Calculated properties

crystal & symmetry & theory & mean distance from the Cu site to its first shell of neighbours [Å] \\
\hline
monoclinic Cu$_4$SiCS$_6$ & C2, No. 5 & DFT-PBEsol & 2.322 \\